{"formula": "amorphous B0.7Mg0.3O1.35 on GaN", "xc": "DFT (r2SCAN)", "remark": "a learned potential made the glass", "insulator density [g/cm³]": 1.971, "insulator's optical permittivity": 2.144}
{"formula": "amorphous BeSiO3 gate dielectric on SiGe", "xc": "DFT (r2SCAN)", "remark": "a learned potential made the glass; this method failed its lab check", "insulator density [g/cm³]": 2.253, "insulator's optical permittivity": 2.289}